First-principles data

Q: What does r2SCAN give for FeSbSe (P2_1/c) (at 300 K)?
A: The phonon frequency below which 50% of the heat is carried is 70 cm⁻¹ and the phonon frequency below which 90% of the heat is carried is 132 cm⁻¹.